First-principles data

BiSbSe3 (P-1) by HSE (remark: doubtful: it includes the strain energy of another functional's geometry) => energy per atom referenced to the P21/m atomic arrangement -7.058 meV/atom